First-principles data

| Compound | Symmetry | Case | Theory | Remark | Result |
|---|---|---|---|---|---|
| NaAlS<sub>2</sub> | R-3m, rhombohedral | - | r²SCAN | doubtful | reciprocal of the direction-averaged inverse hole effective mass 0.795 mₑ |
| ScCr2Si2 | I4/mmm | on the lattice of SmCr2Si2 | r2SCAN+SOC | - | N(E) within ~0.2 eV of E<sub>F</sub> 0.808 states/eV per atom; largest atomic spin magnetic moment 1.472 Bohr magnetons; maximum absolute site-resolved orbital moment m<sub>orb</sub> 0.005 Bohr magnetons |